PrNiSiN (P4/nmm) by r2SCAN (remark: 4f moments left out) => magnetic moment per atom 0.00 μ_B/atom
Hg3Ga2S6 (#4) by r2SCAN => magnetic moment per atom 0.00 μ_B/atom
BeZnGe2As4 (#121) by r2SCAN+rVV10 => magnetic moment per atom 0.00 μ_B/atom
Hf2Pb2B (#164) by r2SCAN (remark: the magnetic order is undecided) => magnetic moment per atom 0.15 μ_B/atom
copper(I) perrhenate (#14) by r2SCAN+U => magnetic moment per atom 0.00 μ_B/atom
Na2Ta5N8 (#10) by r2SCAN => magnetic moment per atom 0.00 μ_B/atom
Pr3Al3V2O12 (#230) by HSE06 (remark: 4f moments left out) => magnetic moment per atom 0.20 μ_B/atom
CsPd2GeAs (#11) by r2SCAN => magnetic moment per atom 0.00 μ_B/atom